Computed values

## RbKSrCr2O8 (space group R3m)
PET-OMAD-S (machine-learned potential) results
remark: doubtful: the cell and its end members may not have kept one structure
energy of mixing ΔE_mix (reference states: K2SrCr2O8 and Rb2SrCr2O8, both in space group R-3m): 2.367 meV atom⁻¹